First-principles data

MoPt3Al2 (space group P4/mmm), on the lattice of MoRu3Al2 | HSE06 | lowest zone-centre optic mode frequency (negative when imaginary) 89.09 cm^-1
CoLi₃O₄ (space group Cmmm, no. 65), using the Li₃IrO₄ cell parameters | r2SCAN | lowest zone-centre optic mode frequency (negative when imaginary) -32.04 cm^-1
InAlTe₂ (space group I222, no. 23) | PET-OMat-S (machine-learned potential) | mean atomic volume 31.2 Å3/atom
ZnCaBaSe₃ (space group Cmcm, no. 63) | PBEsol | theoretical energy band gap 1.70 eV
NbTaMoC₃ (space group P4mm, no. 99) | PBEsol | lowest zone-centre optic mode frequency (negative when imaginary) 68.83 cm^-1
Cu₂YLaS₄ (space group P-3m1, no. 164), ε_biax = +0.75% in the (11-20) plane | r2SCAN | mean atomic volume 27.7 Å3/atom
Cd₂MgPbTeSSe₂ (space group P1, no. 1) | PET-OMat-S (machine-learned potential) | heat of formation -0.65 eV atom⁻¹
ZnAg₂SiTe₄ (space group I-4, no. 82) | PET-OMat-S (machine-learned potential) | elastic stiffness c44 21.88 GPa | Poisson's ratio (Voigt–Reuss–Hill average) 0.330 | vL (polycrystal) 3.356 km s⁻¹ | aggregate shear-wave velocity VS 1.691 km s⁻¹ | θD from elastic constants 180.2 K
Li₄OI₂ (space group I4/mmm, no. 139) | PBEsol | lowest zone-centre optic mode frequency (negative when imaginary) 64.16 cm^-1 | average high-frequency dielectric constant 4.242 | n_avg (long-wavelength limit, mean over directions) 2.060 | double refraction (ne − no) -0.012
Mg2Cd2Hg2TeS5 (space group C2), +3% uniaxial strain along [010] | PBEsol | theoretical minimum direct energy gap 0.633 eV
Sc2InN3 (space group I4/mmm) | HSE06 | theoretical minimum direct energy gap 1.650 eV
CuAuBa₂ (space group Amm2, no. 38) | PBEsol | room-temperature resistivity 33.2 μΩ·cm
Cs₅H₄F (space group R-3m, no. 166) | r2SCAN | mean atomic volume 31.1 Å3/atom
TlRuBa₂O₆ (space group Fm-3m, no. 225) | MACE-MPA-0 (machine-learned potential) (remark: not the ground state) | lowest zone-centre optic mode frequency (negative when imaginary) -115.2 cm^-1
stannite-type CZGS, biaxially strained by -1.5% in the (001) plane, cell otherwise fixed | r2SCAN (remark: without LO-TO splitting) | highest phonon wavenumber at q = 0 (without LO–TO splitting) 390 cm^-1
K₃SeO₄H (space group P-43m, no. 215) | r2SCAN | direction-averaged hole mass mh (harmonic mean) 1.870 m_e
Ta₃Hf₂N₄ (space group P-3m1, no. 164), using the Hf₂Zr₃N₄ cell parameters | LDA | theoretical energy band gap 0.00 eV
NbTaZn₄N₆ (space group Cm, no. 8) | r²SCAN+D3(BJ)-ATM | heat of formation -0.67 eV atom⁻¹
CuAsS (space group P-3m1, no. 164), ε_biax = -0.8% in the (10-10) plane | r2SCAN | lowest zone-centre optic mode frequency (negative when imaginary) 55.65 cm^-1
Cu₂WV (space group Cmmm, no. 65) | LDA | heat of formation 0.23 eV atom⁻¹
Ga₂ZnSiO₆ (space group P-3m1, no. 164) | r²SCAN+D3(BJ) | heat of formation -1.99 eV atom⁻¹
IrCsSe₂ (space group R3m, no. 160) | PET-OMat-S (machine-learned potential) | modulus of rigidity (Hill average) 28.94 GPa | E_VRH 73.63 GPa | elastic stiffness c11 110.9 GPa | elastic stiffness c12 38.44 GPa | elastic stiffness c13 28.82 GPa | elastic stiffness c33 79.48 GPa
Rh (space group P63/mmc) | MS2 | density of electronic states g(E) within roughly 0.2 eV on either side of the Fermi level 1.349 states/eV per atom | E − E_fcc 35.11 meV per atom
nickel(II) selenide (space group Fm-3m, no. 225) | BLYP | heat of formation -0.09 eV atom⁻¹; vs experiment: NiSe (phase not stated): formation enthalpy = -14.1 kcal/mol (298 K)